{"formula": "reaction Ir(cyclo[CCH2CH2CHCHCH2CH2CH])(MeCp)* → Ir(MeCp)* + cyclo[CCH2CH2CHCHCH2CH2CH]* on Ir(211)", "xc": "optB88-vdW//rev-vdW-DF2", "remark": "the same calculation in rev-vdW-DF2 missed its lab check", "energy barrier for the surface reaction from the adsorbed initial state [eV]": 0.05}
{"formula": "AbA BcB-stacked MoSe2 bilayer at 0° twist", "case": "biaxial strain of +1%, stacking sequence read from the bottom up, capital letters denote anions", "xc": "HSE06 on r2SCAN+rVV10 geometries", "remark": "not checked against measurements", "zone-center VBM energy with the top-side vacuum level set to zero [eV]": -5.546, "VBM weight on layer 1 from the bottom [%]": 47, "VBM weight on layer 2 from the bottom [%]": 53, "EC(K) − E_vac,top [eV]": -4.027, "layer-projected weight of the conduction band minimum (CBM) on layer 1 from the bottom [%]": 100, "layer-projected weight of the conduction band minimum (CBM) on layer 2 from the bottom [%]": 0.00}
{"formula": "O vacancy at the 180° domain wall on (100) in polar orthorhombic (Pca2₁) Hf0.5Zr0.5O2", "case": "with the tetragonal pattern reversed and the polar layers in register, cations ordered in planes that alternate along c, charge +2, defect at (0.25, 0.75, 0.25) of the non-polar parent's cell, 3-fold O site, one defect per 51 Å² of wall, wall moving with oxygen crossing the cation plane", "xc": "r2SCAN on r2SCAN+rVV10 geometries", "remark": "not checked against measurements", "domain-wall motion barrier without the defect, for the same wall area [eV]": 0.105}
{"formula": "bilayer H-MoTe2 with 3R-type AbA BcB stacking", "case": "biaxial strain of +2%, stacking sequence read from the bottom up, capital letters denote anions", "xc": "r2SCAN+rVV10", "remark": "not checked against measurements", "distance from the top atomic plane of the lower layer to the bottom atomic plane of the upper layer [Å]": 3.521, "potential step (top vacuum minus bottom vacuum) [mV]": -61.1, "interlayer shear frequency ωS in the rigid-layer model [cm⁻¹]": 15.0, "ω_LBM (rigid layers) [cm⁻¹]": 23.5, "energy difference between the two topmost valence bands at K [meV]": 68, "mean on-site electrostatic potential of the top layer with respect to that of the bottom layer [mV]": -58.8}
{"formula": "Cu2LiP2", "sg": "I4/mmm", "case": "at the r2SCAN equilibrium geometry", "xc": "GGA-PBEsol", "mean Fermi velocity vF [×10⁵ m/s]": 8.16}
{"formula": "gaseous Ge(vinyl)2⁻", "case": "doublet, anion of: divinylgermanium", "xc": "ωB97X-D3(BJ)", "energy of zero-point vibrations [eV]": 2.221}
{"formula": "bixbyite In2O3", "sg": "Ia-3", "case": "C on O's site, charge +2, C1 symmetry, local vibrational mode: the 3rd highest of 3", "xc": "RPBE at r2SCAN's lattice", "remark": "its lab check passed, but had no case like this", "harmonic vibrational frequency [cm⁻¹]": 815}
{"formula": "gas-phase reaction Pt(acac)2 → Pt(CH3C(O)CHCO)(acac) + CH3", "case": "acac: acetylacetonate", "xc": "ωB97M(2)//PBE0-D3(BJ)", "remark": "not checked against measurements", "enthalpy of reaction at 298 K [kJ/mol]": 338.6}